Simulation summary

the reaction CH3OH* → CH3* + OH* on Ir(111) precovered with 2.9 PF3 per nm² (1.03 nm² cell) was studied in r²SCAN+rVV10//rev-vdW-DF2 (remark: the same calculation in rev-vdW-DF2 missed its lab check on clean surfaces' barriers), where its energy barrier for the surface reaction from the adsorbed initial state equals 2.09 eV, its reverse barrier referenced to the products adsorbed separately equals 2.19 eV, its energy of the activated complex relative to the reactant in the gas phase equals 1.16 eV and its change in transition-state energy from the clean surface, with both energies relative to the gas equals -0.25 eV.
MoOCl3(a) → MoOCl2(a) + Cl(a) on the Mo(110) surface with a preadsorbed silicon density of 10.7 atoms/nm² (periodic surface cell of 1.12 square nanometres) was studied in RPBE//rev-vdW-DF2 (remark: the surface itself rearranges; the top lies below the separated reactants or products), where its energy barrier for the surface reaction from the adsorbed initial state equals -0.10 eV.